1. interstitial H in amorphous In-Al-Zn oxide (In:Al:Zn = 3:1:2), 154-atom sample no. 3: DFT (r2SCAN) (remark: a learned potential made the glass; not checked against measurements) site-averaged energy over all O sites above the lowest-energy form found, q = +1 0.97 eV, energy standard deviation across all O sites, charge +1 0.39 eV